Calculated properties

orthorhombic Co$_6$VTa (Pmm2) by MACE-MPA-0 (machine-learned potential) -> bulk modulus 215 GPa
orthorhombic SnMoV$_2$ (Ama2) by PET-OMat-S (machine-learned potential) -> volume 15.7 Å³/atom
monoclinic Ca$_6$LiNa$_2$N$_3$Te$_3$ (C2/m) by HSE06 -> theoretical band gap 1.17 eV
tetragonal Mn$_4$Se$_2$STe (I-42m) by PBEsol+DMFT (remark: not the ground state) -> largest lasting moment of a d shell in the paramagnet 4.809 μB, largest instantaneous moment of a d shell 4.828 μB
rhombohedral WPtS$_4$ (R-3m), keeping the PtWSe$_4$ lattice by OFR2 -> density of states within about 0.2 eV of the Fermi level 0.271 states/eV per atom
trigonal Sn$_2$CaBa$_3$O$_9$ (P-3m1) by MACE-MPA-0 (machine-learned potential) -> elastic constant C44 58.46 GPa, Poisson's ratio (Hill average) 0.290, longitudinal speed of sound in a polycrystal 5.309 km/s, transverse speed of sound in a polycrystal 2.889 km/s, elastic Debye temperature 382.6 K
tetragonal W$_5$Ti$_4$ (I4/mmm) by r²SCAN -> elastic constant C33 327.2 GPa, elastic constant C44 48.87 GPa, Poisson's ratio (Hill average) 0.363, longitudinal speed of sound in a polycrystal 4.719 km/s, transverse speed of sound in a polycrystal 2.190 km/s, elastic Debye temperature 290.6 K
monoclinic C$_8$H$_8$BrNSe$_2$ (P2$_1$) by HISS -> theoretical smallest direct gap 2.620 eV
Al2Ga2BP5 (R3m), R3m order with 29% unlike pairs by HSE06 -> energy relative to the R3m order with 43% unlike pairs 1.608 meV/atom
LiBa2PtO6 (P4/mmm) by SevenNet-0 (machine-learned potential) (remark: without LO-TO splitting) -> top optical phonon 603 cm-1
HfTiBr6 (P-31m), +1.5% biaxial strain in the (11-20) plane by r2SCAN+D3(BJ) -> lattice constant a 6.736 Å, lattice constant c 6.171 Å, density 4.886 g/cm³, mean distance to the nearest neighbour 2.612 Å, strain normal to the (11-20) plane -0.638 %
Rb2TeBr2Cl2I2 (C2/m) by HSE06 -> theoretical band gap 2.56 eV